Computed values

LAK + Landauer transport run on B at the Σ5 (001) twist grain boundary in fcc Ir, interstitial, 1.35 solute atoms per nm² (remark: the same calculation in r2SCAN missed its lab check on pure metals' clean boundaries; may not be converged) finished: segregation-induced change in GB specific resistance = 0.025 fΩ m², specific resistance (resistance × area) = 0.648 fΩ m², mean electron reflection probability = 56.4 %, G/A (Landauer) = 0.8691 ×10¹⁵ S/m²
PBEsol + Landauer transport run on C at the (210)[001] Σ5 STGB of bcc W, interstitial solute, 1.11×10¹⁴ atoms/cm² (remark: the same calculation in r2SCAN missed its lab check on pure metals' clean boundaries; may not be converged) finished: segregation-induced change in GB specific resistance = 0.1 fΩ m², specific resistance (resistance × area) = 1.43 fΩ m², mean electron reflection probability = 57.2 %, G/A (Landauer) = 0.3998 ×10¹⁵ S/m²